cubic Ra₂CoMoO₆ (#225) by r2SCAN+U => average net Bader charge per Ra atom 1.64 e, average net Bader charge per Co atom 1.43 e, average net Bader charge per Mo atom 2.84 e, average net Bader charge per O atom -1.26 e
tetragonal CuAuZn₂ (#139) by DFT-r2SCAN => ρλ product along the least favorable axis 8.27 ×10⁻¹⁶ Ω m²
hexagonal SrPtSb (#187) by r2SCAN+rVV10 => L* 71, CIE a* 10, color parameter b* 2, CIELAB chroma 10
trigonal CdPdNpO₆ (#163) by DFT-r2SCAN => Np-site μ_spin magnitude (incl. SOC) 0.95 Bohr magnetons
K2MgZn2Se4 (C2/m) by r2SCAN+rVV10 => m_e*[010] 0.21 m0, m_e* (7° from [100]) 0.24 m0, m_e* at 7° from the ab-plane normal 0.27 m0
monoclinic Na₃PuV₂Se₆ (#12) by DFT-r2SCAN => magnetic moment on the plutonium atom 4.47 Bohr magnetons, magnetic moment on the vanadium atom 2.15 Bohr magnetons
cubic RuRhGaSi (#216) by DFT-r2SCAN => interband ε_2 at 3 eV 15, interband ε_2 at 5 eV 6.3
tetragonal Ba₂IrAgN (#123) by r2SCAN+rVV10 => calculated E_g 0.00 eV